crystal, space group, system, experimental value, method, remark, result
SnCu3O4, "Amm2, orthorhombic", -, -, r2SCAN, doubtful: it includes the strain energy of another functional's geometry, energy relative to the I-42m order 27.04 meV/atom
BaSrPb2Te4, "P2/m, monoclinic", -, -, r2SCAN, -, transverse speed of sound in a polycrystal 1.834 km/s; elastic Debye temperature 180.5 K
TaNTe, "P4/nmm, tetragonal", in the UNTe lattice, -, rVV10, -, density of states within about 0.2 eV of the Fermi level 0.497 states/eV per atom
Ti2Mn2VFeAl2, "P-4m2, tetragonal", -, -, PBEsol+SOC, doubtful, net magnetic moment 0.7 μB/atom
W2MoSiC4, "P3m1, trigonal", "P3m1 ordering, 30% unlike pairs", -, LAK, -, density of states within about 0.4 eV of the Fermi level 0.478 states/eV per atom
V4Co5Sb5, "I-4, tetragonal", (100) plane strained biaxially by -1%, -, r2SCAN, doubtful, hole mass (harmonic mean over directions) 1.570 m_e
MgYNi2, "P6_3/mmc, hexagonal", -, -, SOGGA11, -, volume 19 Å³/atom
Pd6Au5In, "P2/m, monoclinic", -, -, MACE-MPA-0 (machine-learned potential), -, shear modulus (Hill average) 36.34 GPa; Young's modulus (Hill average) 100.2 GPa; Poisson's ratio (Hill average) 0.379; longitudinal speed of sound in a polycrystal 3.612 km/s; transverse speed of sound in a polycrystal 1.597 km/s; elastic Debye temperature 209.2 K
W2CrSe4Te2, P3m1, at 6 GPa, -, LDA, -, theoretical band gap 0.6 eV
RuPt, "P4/mmm, tetragonal", +2.25% [001]/[100] shear strain, -, GW (G0W0@PBE), -, density of states within about 0.2 eV of the Fermi level 1.371 states/eV per atom; mean Fermi velocity 4.670 10⁵ m/s
C8H8O2Te2, "P-1, triclinic", P = 1.5 GPa, -, HISS+SOC, -, theoretical band gap 0.0 eV
Sn2CuIn2, "C2/m, monoclinic", -, -, MN15-L, doubtful, density of states within about 0.2 eV of the Fermi level 0.363 states/eV per atom
Hf4NiGaN2, "P-6m2, hexagonal", in the Hf4ZnGaN2 lattice, -, r2SCAN, -, theoretical band gap 0.0 eV
Ni2B, "I4/mcm, tetragonal", -, "band gap 0 eV (metallic, no gap)", mBEEF, -, theoretical band gap 0.0 eV
AuAlSnSe4, "I-4, tetragonal", -, -, MS2, -, mean electron effective mass 0.13 m_e
VSnS2Se2, "Pm, monoclinic", (100) plane strained biaxially by +3%, -, rev-vdW-DF2, -, net magnetic moment 0.1 μB/atom
C18H10Br2N2O4, "P2_1/c, monoclinic", P = 0.5 GPa, -, r2SCAN+D3(BJ), -, lattice constant a 11.81 Å; lattice constant b 4.775 Å; lattice constant c 14.23 Å; density 2.070 g/cm³; mean distance to the nearest neighbour 1.211 Å; change in volume -3.302 %
C22Cl14, "C2/m, monoclinic", -, -, rVV10, without LO-TO splitting, highest zone-center phonon frequency 2221 cm-1
ScSb3Se4Te2, -, "two-dimensional (2D) nanosheet, uniaxially strained in-plane by +3%, normal to a shortest lattice vector", -, r2SCAN, -, lattice constant a 4.043 Å; lattice constant b 7.368 Å; mean distance to the nearest neighbour 2.780 Å; height between the outermost atoms 6.792 Å; shortest distance from Se to its first shell of neighbours 2.680 Å; longest distance from Se to its first shell of neighbours 3.297 Å
monoclinic BaBiO3, "C2/m, monoclinic", +5.4% [010]/[100] shear strain, -, r2SCAN, -, mean distance to the nearest neighbour 2.267 Å; shortest distance from Ba to its first shell of neighbours 2.723 Å; longest distance from Ba to its first shell of neighbours 2.948 Å
CoGa2S4, I-4, spins up-up-down, -, PBEsol, -, mean distance to the nearest neighbour 2.246 Å
C10H4F2O2Te, "Pnma, orthorhombic", -, -, r2SCAN+D3(BJ), -, shear modulus (Hill average) 4.15 GPa; Young's modulus (Hill average) 11.06 GPa; Poisson's ratio (Hill average) 0.333
Mg6TiO8, "Fm-3m, cubic", +2% uniaxial strain parallel to [001], -, PET-OMAD-S (machine-learned potential), -, "energy relative to the unstrained cell 2.343 meV/atom; uniaxial stress, positive in tension 3.659 GPa"
Pt8Al, I4/mmm, -, -, LDA, -, density of states within about 0.2 eV of the Fermi level 0.877 states/eV per atom